Computed values

crystal; space group; theory; result
CoAu2CuSn4; No. 156; PET-OMat-S (machine-learned potential); "G_Hill 24.44 GPa; aggregate Young's modulus Y (VRH) 66.76 GPa; elastic constant C11 105.0 GPa; elastic constant C12 74.32 GPa; elastic constant C13 62.91 GPa; elastic constant C33 138.7 GPa"
Mg2Pd2TeSeO12; C2; MACE-MPA-0 (machine-learned potential); "G_Hill 55.62 GPa; aggregate Young's modulus Y (VRH) 142.9 GPa; Poisson's ratio (Hill) 0.284; vL (polycrystal) 5.896 km/s; transverse sound velocity vt of the polycrystalline aggregate 3.236 km/s; elastic Debye temperature θD 476.3 K"
Sr2PdAg; No. 225; MACE-MPA-0 (machine-learned potential); "G_Hill 14.20 GPa; aggregate Young's modulus Y (VRH) 36.85 GPa; E − E(P21/m) 68.09 meV/atom; Poisson's ratio (Hill) 0.298; vL (polycrystal) 2.933 km/s; transverse sound velocity vt of the polycrystalline aggregate 1.574 km/s"
Ba2Cu2Cd2O5; No. 12; SevenNet-0 (machine-learned potential); "G_Hill 25.22 GPa; aggregate Young's modulus Y (VRH) 68.30 GPa; Poisson's ratio (Hill) 0.354; vL (polycrystal) 4.094 km/s; transverse sound velocity vt of the polycrystalline aggregate 1.947 km/s; elastic Debye temperature θD 258.6 K"
WRh2Al3; No. 123; PET-OMat-S (machine-learned potential); "G_Hill 77.82 GPa; aggregate Young's modulus Y (VRH) 205.3 GPa; elastic constant C11 271.0 GPa; elastic constant C12 163.2 GPa; elastic constant C13 150.3 GPa; elastic constant C33 238.0 GPa"
Cs2NaCrF6; No. 225; r²SCAN; "G_Hill 21.14 GPa; aggregate Young's modulus Y (VRH) 54.52 GPa; elastic constant C11 62.37 GPa; elastic constant C12 33.53 GPa; elastic constant C44 27.33 GPa; largest local spin magnetic moment μ_spin 2.562 μB"
Au5GaP; P4/mmm; MACE-MPA-0 (machine-learned potential); "G_Hill 7.06 GPa; aggregate Young's modulus Y (VRH) 20.66 GPa; elastic constant C11 106.7 GPa; elastic constant C12 82.77 GPa; elastic constant C13 85.64 GPa; elastic constant C33 110.7 GPa"
CdPb2SnTe3S; No. 6; PET-MAD-S 1.6 (machine-learned potential); "G_Hill 16.08 GPa; aggregate Young's modulus Y (VRH) 41.84 GPa; Poisson's ratio (Hill) 0.301; vL (polycrystal) 2.829 km/s; transverse sound velocity vt of the polycrystalline aggregate 1.510 km/s; elastic Debye temperature θD 159.5 K"
Ag2CdGeS3Se; Cm; PBEsol; "G_Hill 16.88 GPa; aggregate Young's modulus Y (VRH) 46.41 GPa; Poisson's ratio (Hill) 0.374; vL (polycrystal) 4.024 km/s; transverse sound velocity vt of the polycrystalline aggregate 1.804 km/s"
In5Ga2SbN8; P3m1; MACE-MPA-0 (machine-learned potential); "G_Hill 19.74 GPa; aggregate Young's modulus Y (VRH) 56.02 GPa; elastic constant C11 178.5 GPa; elastic constant C12 83.71 GPa; elastic constant C13 77.13 GPa; elastic constant C33 206.6 GPa"
La2SSe2; C2/m; PET-MAD-S 1.6 (machine-learned potential); "G_Hill 21.64 GPa; aggregate Young's modulus Y (VRH) 54.01 GPa; Poisson's ratio (Hill) 0.248; vL (polycrystal) 3.711 km/s; transverse sound velocity vt of the polycrystalline aggregate 2.148 km/s; elastic Debye temperature θD 221.0 K"
KMg4As3; No. 123; PET-OMat-S (machine-learned potential); "G_Hill 9.63 GPa; aggregate Young's modulus Y (VRH) 25.71 GPa; elastic constant C11 77.59 GPa; elastic constant C12 13.57 GPa; elastic constant C13 6.85 GPa; elastic constant C33 38.21 GPa"